amorphous 49.4ZnO-17.6Ga<sub>2</sub>O<sub>3</sub>-16.5SnO<sub>2</sub>-16.5WO<sub>3</sub> (mol%) by r2SCAN+rVV10 (remark: a learned potential made the glass; this method failed its lab check; its conductivities tend to be low) -> k<sub>AF</sub> (T = 300 K) 0.707 W/(m K), thermal diffusivity κ/(ρc) at 300 K 0.282 mm²/s
amorphous Ge29As22Te49 by r2SCAN+rVV10 (remark: a learned potential made the glass; this method failed its lab check; its conductivities tend to be low) -> k<sub>AF</sub> (T = 300 K) 0.142 W/(m K), thermal diffusivity κ/(ρc) at 300 K 0.111 mm²/s
amorphous 62.4ZrO<sub>2</sub>-15.6Ta<sub>2</sub>O<sub>5</sub>-22TiO<sub>2</sub> (mol%) by r2SCAN+rVV10 (remark: a learned potential made the glass; this method failed its lab check; its conductivities tend to be low) -> k<sub>AF</sub> (T = 300 K) 0.910 W/(m K), thermal diffusivity κ/(ρc) at 300 K 0.370 mm²/s
amorphous Nb60Hf33Te7 oxide by r2SCAN+rVV10 (remark: a learned potential made the glass; this method failed its lab check; its conductivities tend to be low) -> k<sub>AF</sub> (T = 300 K) 0.753 W/(m K), thermal diffusivity κ/(ρc) at 300 K 0.333 mm²/s
a-Hf<sub>0.67</sub>Sc<sub>0.28</sub>Al<sub>0.05</sub>O<sub>0.734</sub>N<sub>0.734</sub> by r2SCAN+rVV10 (remark: a learned potential made the glass; this method failed its lab check; its conductivities tend to be low) -> k<sub>AF</sub> (T = 300 K) 0.795 W/(m K), thermal diffusivity κ/(ρc) at 300 K 0.329 mm²/s
a-B<sub>69</sub>N<sub>10</sub>H<sub>21</sub> (ρ = 1.824 g/cm³) by r2SCAN+rVV10 (remark: a learned potential made the glass; the alloy has partly unmixed; this method failed its lab check; its conductivities tend to be low) -> k<sub>AF</sub> (T = 300 K) 0.931 W/(m K), thermal diffusivity κ/(ρc) at 300 K 0.435 mm²/s
amorphous 77SiO<sub>2</sub>-23MgO (mol%) by r2SCAN+rVV10 (remark: a learned potential made the glass; this method failed its lab check; its conductivities tend to be low) -> k<sub>AF</sub> (T = 300 K) 0.873 W/(m K), thermal diffusivity κ/(ρc) at 300 K 0.491 mm²/s
amorphous 58.2HfO<sub>2</sub>-26.2La<sub>2</sub>O<sub>3</sub>-15.6Sc<sub>2</sub>O<sub>3</sub> (mol%) by r2SCAN+rVV10 (remark: a learned potential made the glass; this method failed its lab check; its conductivities tend to be low) -> k<sub>AF</sub> (T = 300 K) 0.771 W/(m K), thermal diffusivity κ/(ρc) at 300 K 0.329 mm²/s